Q: What does HSE06 hybrid DFT give for Al7P2As4Sb in R3m (at 4 GPa)?
A: The computed E$_g$^dir is 1.597 eV.

Task: estimate the r2SCAN meta-GGA result for intermetallic Cu$_4$Ag$_2$Al$_9$ in C2/m, no. 12 (uniaxial strain ε = -0.75% along [010]).
Answer: computed band gap 0.0 eV

Task: estimate the HSE06 hybrid DFT result for AgAuGa$_2$Se$_4$ (silver gold gallium selenide) in I-4, no. 82 (uniaxial strain ε = +0.75% along [100]).
Answer: computed E$_g$^dir 0.808 eV, strain energy E$_s$ 0.163 meV per atom and uniaxial stress (tension positive) 0.292 GPa

Task: estimate the r2SCAN meta-GGA result for intermetallic Zr$_3$Fe$_2$Ni in I4/mmm, no. 139.
Answer: total magnetic moment per atom 0.3 μB/atom

Q: What does DFT (PBEsol) give for intermetallic CeIrAl$_4$Ga$_2$ in P4/mmm, no. 123?
A: The volume is 18 A^3/atom.

Task: estimate the r2SCAN meta-GGA result for intermetallic Nb$_3$MoRu$_2$ in P4/mmm, no. 123.
Answer: lattice constant a 3.188 Å, length of lattice vector c 9.505 Å, crystallographic density D$_x$ 9.915 g cm⁻³, ⟨d$_{NN}$⟩ 2.731 Å, minimum distance from Mo to its nearest neighbors 2.737 Å and longest Mo–neighbour distance in the first coordination sphere 2.737 Å

Q: What does r2SCAN meta-GGA give for NiTi austenite?
A: The lattice constant a is 2.989 Å, the crystallographic density D$_x$ is 6.625 g cm⁻³, the ⟨d$_{NN}$⟩ is 2.589 Å, the minimum distance from Ti to its nearest neighbors is 2.589 Å and the longest Ti–neighbour distance in the first coordination sphere is 2.589 Å.
When it is measured, a = 3.015 Å (B2, 298 K) and the density is 6.45 g/cm³ (high-temperature phase, Nitinol, near-equiatomic).

Q: What does r2SCAN meta-GGA give for HgGaSe$_2$ (mercury gallium selenide) in I4/mcm, no. 140 (2 GPa)?
A: The density of states N(E) averaged over approximately E$_F$ ± 0.2 eV is 0.412 states/eV per atom.

Task: estimate the PET-OMAD-S (machine-learned potential) result for Zn$_2$In$_2$GaGe (zinc indium gallium germanide) in P-1, no. 2 (P-1 configuration, 67% heteroatomic pairs).
Answer: volume 20 A^3/atom

Task: estimate the HSE06 hybrid DFT result for Cd$_3$HgZn$_4$Se$_8$ (cadmium mercury zinc selenide) in R3m, no. 160.
Answer: heat of formation -0.7 eV atom⁻¹

Q: What does r2SCAN meta-GGA give for intermetallic Co$_2$Ni$_2$CuRu$_2$ in Pm, no. 6?
A: The total magnetic moment per atom is 1.0 μB/atom.

Q: What does r2SCAN meta-GGA give for intermetallic Ti$_5$WCo$_4$ in P4/mmm, no. 123?
A: The heat of formation is -0.2 eV atom⁻¹.

Task: estimate the mBEEF result for intermetallic Ni$_3$AuSn$_2$ in P3m1, no. 156 (remark: doubtful: it includes the strain energy of another functional's geometry).
Answer: heat of formation -0.2 eV atom⁻¹

Task: estimate the OFR2 result for tantalum phosphide (TaP) in I4$_1$md, no. 109.
Answer: volume 16 A^3/atom

Q: What does OFR2 give for SrCoAl2 in P21/m?
A: The computed band gap is 0.0 eV.

Task: estimate the DFT (PBEsol) result for intermetallic Fe$_6$PtPd in Fm-3m, no. 225 (uniaxial strain ε = +1% along [001]).
Answer: volume 12 A^3/atom